First-principles data

According to r2SCAN on HSE06 geometries, a tantalum interstitial defect in monoclinic hafnium oxide (charge 0, spin 1/2, about C1 symmetry, nucleus: Ta with 6 O at 2.07 to 2.35 Å and 3 Hf at 2.60 to 2.83 Å, part of the defect and with the most spin) has a ∫(ρ↑ − ρ↓) dV over the atom's Voronoi cell of 0.367 electrons.

At the r2SCAN on HSE06 geometries level, a substitutional tellurium atom in diamond cubic silicon (charge +1, spin 1/2, about Td symmetry, nucleus: Si with 3 Si at 2.34 Å and 1 Te at 2.65 Å, with the most spin, mean of 4 alike) (remark: probably depends on the cell's size; sensitive to the k-mesh) shows a ∫(ρ↑ − ρ↓) dV over the atom's Voronoi cell of 0.090 electrons.

At the HSE level, As on Si's site next to N on C's site in 4H-SiC (P63mc) (4H polytype, charge +1, spin 1/2, on the hexagonal site of C and the quasi-cubic site of Si, about Cs symmetry, nucleus: Si with 4 C at 1.88 Å, 3.03 Å from the atom with the most spin) shows a ∫(ρ↑ − ρ↓) dV over the atom's Voronoi cell of 0.021 electrons, a site-projected net spin of s character (PAW sphere) of 0.002 electrons, a p-projected spin magnetization within the atom's PAW sphere of 0.003 electrons and an integrated d spin density inside the atomic PAW sphere of 0.006 electrons.

At the r2SCAN on HSE06 geometries level, Sn on Si's site next to interstitial O in alpha-quartz SiO2 (P3221) (charge +1, spin 1/2, about C1 symmetry, nucleus: Si with 4 O at 1.61 to 1.62 Å, 3.67 Å from the atom with the most spin) shows a ∫(ρ↑ − ρ↓) dV over the atom's Voronoi cell of 0.000 electrons.